First-principles data

The O atom (of those within 4 Å) whose 1s level changes most at an O vacancy (charge +2) in amorphous Ga-Zn mixed oxide with a molar Ga-to-Zn ratio of 1:5 was studied in HSE06 on r2SCAN geometries (remark: such values missed their lab check; a learned potential made the glass; some sites include a lasting rearrangement of the glass), where its mean abs(C_Q) of ¹⁷O over 8 sites equals 3.37 MHz, its lowest absolute value of C_Q(¹⁷O) across 8 sites equals 1.68 MHz, its largest absolute ¹⁷O quadrupole coupling constant C_Q among 8 sites equals 5.20 MHz and its 1σ scatter of absolute ¹⁷O C_Q values over 8 sites equals 1.34 MHz. Within r2SCAN+rVV10, the reaction SiCl2(g) + CH3* → CH2(SiHCl2)* (insertion in a surface bond) at a surface C atom on otherwise H-covered 4H-SiC(000-1) (a neighbouring C bears H, 0.98 nm² cell) (remark: not checked against measurements) is found to have an activation energy from the adsorbed state of 1.76 eV, an ETS − E(separated reactants) of 1.40 eV, a reverse barrier of 3.04 eV and an overall energy barrier (largest rise from any state to a later one) of 1.76 eV.